First-principles data

Formula	Space group	Method	Result
EuLiBO3	C2/m	r2SCAN	O 2p PDOS per atom integrated over occupied states 4.9; DOS-weighted average of E − EF over occupied O 2p states -6.91 eV
HfCu2KBr8	P-1	r²SCAN+U+rVV10	K 3p PDOS per atom integrated over occupied states 6.0; mean energy of the filled potassium 3p states measured from the valence band edge -12.69 eV; Cu 3d PDOS per atom integrated over occupied states 9.7; mean energy of the filled copper 3d states measured from the valence band edge -2.56 eV; Hf 5d PDOS per atom integrated over occupied states 2.5; Br 4p PDOS per atom integrated over occupied states 5.4
Sn3Ni4La2Sb	P-4m2	r2SCAN	La 5d PDOS per atom integrated over occupied states 2.2; DOS-weighted average of E − EF over occupied La 5d states -2.48 eV; La 4f PDOS per atom integrated over occupied states 0.2; DOS-weighted average of E − EF over occupied La 4f states -1.64 eV; Ni 3d PDOS per atom integrated over occupied states 8.9; DOS-weighted average of E − EF over occupied Ni 3d states -1.79 eV
Sn2Cs2Ge2O7	P-3m1	r2SCAN	Ge 4s PDOS per atom integrated over occupied states 0.5; mean energy of the filled germanium 4s states measured from the valence band edge -7.92 eV; Ge 4p PDOS per atom integrated over occupied states 1.0; mean energy of the filled germanium 4p states measured from the valence band edge -4.74 eV; O 2p PDOS per atom integrated over occupied states 5.1; mean energy of the filled oxygen 2p states measured from the valence band edge -3.01 eV
Ag3BiF7	Cm	r2SCAN	F 2p PDOS per atom integrated over occupied states 5.7; mean energy of the filled fluorine 2p states measured from the valence band edge -3.81 eV
BaPtAl	P4/nmm	r²SCAN+rVV10	Ba 5p PDOS per atom integrated over occupied states 6.0; DOS-weighted average of E − EF over occupied Ba 5p states -14.03 eV; Pt 5d PDOS per atom integrated over occupied states 9.2; DOS-weighted average of E − EF over occupied Pt 5d states -3.68 eV; Al 3p PDOS per atom integrated over occupied states 2.2; DOS-weighted average of E − EF over occupied Al 3p states -3.74 eV
CdSeO4·H2O	P21/c	r2SCAN	Cd 4d PDOS per atom integrated over occupied states 10; mean energy of the filled cadmium 4d states measured from the valence band edge -5.75 eV; H 1s PDOS per atom integrated over occupied states 0.4; mean energy of the filled hydrogen 1s states measured from the valence band edge -6.72 eV; Se 4p PDOS per atom integrated over occupied states 1.4; mean energy of the filled selenium 4p states measured from the valence band edge -5.13 eV
Br5AsF6	C2/c	r²SCAN+rVV10	As 4s PDOS per atom integrated over occupied states 0.6; mean energy of the filled arsenic 4s states measured from the valence band edge -10.53 eV; As 4p PDOS per atom integrated over occupied states 0.9; mean energy of the filled arsenic 4p states measured from the valence band edge -6.76 eV; Br 4p PDOS per atom integrated over occupied states 4.7; mean energy of the filled bromine 4p states measured from the valence band edge -2.51 eV
C10H15N3O4	Pc	r²SCAN+rVV10	N 2p PDOS per atom integrated over occupied states 3.1; mean energy of the filled nitrogen 2p states measured from the valence band edge -7.06 eV
Ga2Ir3Nb	P4/mmm	r2SCAN	Ga 4p PDOS per atom integrated over occupied states 2.2; DOS-weighted average of E − EF over occupied Ga 4p states -5.17 eV
Cs3AlO3	P21/c	r2SCAN	Cs 5p PDOS per atom integrated over occupied states 5.9; mean energy of the filled cesium 5p states measured from the valence band edge -8.00 eV; Al 3p PDOS per atom integrated over occupied states 0.8; mean energy of the filled aluminum 3p states measured from the valence band edge -2.44 eV; O 2p PDOS per atom integrated over occupied states 5.3; mean energy of the filled oxygen 2p states measured from the valence band edge -1.14 eV
PdLaCaSi2	C2/m	r2SCAN	Si 3p PDOS per atom integrated over occupied states 3.3; DOS-weighted average of E − EF over occupied Si 3p states -2.24 eV
Ir2VTi	Cmcm	r2SCAN	Ti 3d PDOS per atom integrated over occupied states 2.8; DOS-weighted average of E − EF over occupied Ti 3d states -2.81 eV; V 3d PDOS per atom integrated over occupied states 3.9; DOS-weighted average of E − EF over occupied V 3d states -1.95 eV; Ir 5d PDOS per atom integrated over occupied states 7.9; DOS-weighted average of E − EF over occupied Ir 5d states -3.38 eV
Co9Nb2La	R-3m	r2SCAN	La 5d PDOS per atom integrated over occupied states 2.8; DOS-weighted average of E − EF over occupied La 5d states -2.98 eV; La 4f PDOS per atom integrated over occupied states 0.3; DOS-weighted average of E − EF over occupied La 4f states -2.08 eV; Nb 4d PDOS per atom integrated over occupied states 4.4; DOS-weighted average of E − EF over occupied Nb 4d states -2.32 eV
Zn3CuBa3	C2/m	r2SCAN	Ba 5p PDOS per atom integrated over occupied states 6.0; DOS-weighted average of E − EF over occupied Ba 5p states -14.27 eV; Cu 3d PDOS per atom integrated over occupied states 9.9; DOS-weighted average of E − EF over occupied Cu 3d states -2.93 eV; Zn 3d PDOS per atom integrated over occupied states 10; DOS-weighted average of E − EF over occupied Zn 3d states -7.36 eV
Pd3Mg2Sc	Cmmm	r2SCAN	Sc 3d PDOS per atom integrated over occupied states 1.8; DOS-weighted average of E − EF over occupied Sc 3d states -2.58 eV; Pd 4d PDOS per atom integrated over occupied states 9.5; DOS-weighted average of E − EF over occupied Pd 4d states -3.41 eV
PaLaBa2S6	P21/c	r²SCAN+rVV10	Pa 5f PDOS per atom integrated over occupied states 1.7; mean energy of the filled protactinium 5f states measured from the valence band edge -0.89 eV; S 3p PDOS per atom integrated over occupied states 4.8; mean energy of the filled sulfur 3p states measured from the valence band edge -1.28 eV
LuWO4	I41/a	r²SCAN+U	O 2p PDOS per atom integrated over occupied states 4.9; mean energy of the filled oxygen 2p states measured from the valence band edge -5.09 eV
GaCo6Sc12	Im-3	r2SCAN	Ga 4p PDOS per atom integrated over occupied states 3.1; DOS-weighted average of E − EF over occupied Ga 4p states -1.59 eV
PdRbTe	C2/m	r²SCAN+rVV10	Te 5p PDOS per atom integrated over occupied states 4.7; DOS-weighted average of E − EF over occupied Te 5p states -2.71 eV
Cu(BF4)2 (cupric fluoborate)	C2/m	r²SCAN+U+rVV10	Cu 3d PDOS per atom integrated over occupied states 9.1; mean energy of the filled copper 3d states measured from the valence band edge -2.45 eV; B 2p PDOS per atom integrated over occupied states 0.8; mean energy of the filled boron 2p states measured from the valence band edge -4.93 eV; F 2p PDOS per atom integrated over occupied states 5.5; mean energy of the filled fluorine 2p states measured from the valence band edge -2.79 eV
Ga2InIr2	P4/mbm	r2SCAN	Ir 5d PDOS per atom integrated over occupied states 8.1; DOS-weighted average of E − EF over occupied Ir 5d states -3.09 eV; In 5s PDOS per atom integrated over occupied states 1.1; DOS-weighted average of E − EF over occupied In 5s states -6.06 eV; In 5p PDOS per atom integrated over occupied states 1.8; DOS-weighted average of E − EF over occupied In 5p states -5.04 eV
RuRb4O4	C2/m	r2SCAN	Rb 4p PDOS per atom integrated over occupied states 5.9; mean energy of the filled rubidium 4p states measured from the valence band edge -11.18 eV; Ru 4d PDOS per atom integrated over occupied states 6.0; mean energy of the filled ruthenium 4d states measured from the valence band edge -3.16 eV; O 2p PDOS per atom integrated over occupied states 5.1; mean energy of the filled oxygen 2p states measured from the valence band edge -2.56 eV
Au3RbCs2Sb2	R-3m	r²SCAN+rVV10	Sb 5s PDOS per atom integrated over occupied states 1.7; mean energy of the filled antimony 5s states measured from the valence band edge -8.56 eV; Sb 5p PDOS per atom integrated over occupied states 4.2; mean energy of the filled antimony 5p states measured from the valence band edge -1.65 eV